Within HSE06, Cd5Hg3S7Se (space group P3m1) (fixed Hg3Zn5S7Se cell) is found to have a conduction-band effective mass of 0.14 m_0.
Within PBEsol, AuNa4I2Cl (space group P-1) is found to have a conduction-band effective mass of 0.34 m_0.
Within WC, wolframite InTaO4 (space group P2/c) (+2% biaxial strain in the (010) plane) is found to have a conduction-band effective mass of 1.01 m_0.
Within TASK, InBiS3 (space group Cmc21) is found to have a conduction-band effective mass of 0.64 m_0.
Within r²SCAN, GaAgMg2Te3Se (space group Cm) is found to have a conduction-band effective mass of 0.17 m_0.
Within GLLB-SC, beta-Li3N (space group P63/mmc) (+3% shear strain between [11-20] and [1-100]) is found to have a conduction-band effective mass of 0.43 m_0.
BiSc2LiO6 (space group R3) ((0001)-plane biaxial strain: -0.75%) was studied in HSE06, where its conduction-band effective mass equals 0.76 m_0.
NOIF4 (space group I4cm) (under 1 GPa pressure) was studied in rev-vdW-DF2, where its conduction-band effective mass equals 2.45 m_0.
NaCdPS4 (space group I-4) was studied in TASK (remark: doubtful), where its conduction-band effective mass equals 5.13 m_0.
Ga4B2N4AsP (space group Cm) was studied in r²SCAN, where its conduction-band effective mass equals 0.23 m_0.
CdCu4Si2S7 (space group C2) was studied in mBJ, where its conduction-band effective mass equals 0.31 m_0.
C20H8S2 (space group P21/c) (under 4 GPa pressure) was studied in r2SCAN+D3(BJ), where its conduction-band effective mass equals 2.76 m_0.
Within MS1, K2Te5 (space group C2/m) (remark: doubtful: the gap is so narrow that the bands may be inverted) is found to have a conduction-band effective mass of 0.10 m_0.
C4H5N3O2 (space group P1) (uniaxial strain ∥ [100]: +1.5%) was studied in rVV10 (remark: doubtful), where its conduction-band effective mass equals 2.51 m_0.
Ta2BaAs2O11 (space group R-3m) was studied in PBEsol, where its conduction-band effective mass equals 0.61 m_0.
Within LDA, C7H6N4Te3 (space group P-1) is found to have a conduction-band effective mass of 0.99 m_0.
Within r²SCAN, MgSiAsP (space group P1) (P1-ordered, unlike-pair fraction 58%) is found to have a conduction-band effective mass of 0.35 m_0.
Zn2Hg2CdTe5 (space group R3m) was studied in r2SCAN+D3(BJ), where its conduction-band effective mass equals 0.05 m_0.
Within PBEsol, Ca2Cs4Cl4IBr3 (space group Amm2) (uniaxially strained by +1% along [010], zero transverse strain) is found to have a conduction-band effective mass of 0.36 m_0.
Within PBEsol, BiCaBaBr (space group R-3m) (fixed BaCaSbBr cell) is found to have a conduction-band effective mass of 0.64 m_0.
Within r²SCAN, Al4InP4Sb (space group R3m) is found to have a conduction-band effective mass of 0.35 m_0.
Within LAK, AlIn2P2As (space group P3m1) is found to have a conduction-band effective mass of 0.14 m_0.
Pb4H6Cl10Si4 (space group P-1) was studied in r2SCAN+D3(BJ), where its conduction-band effective mass equals 1.01 m_0.
Within PBEsol, strontium orthoplumbate (space group I4/mmm) is found to have a conduction-band effective mass of 0.39 m_0.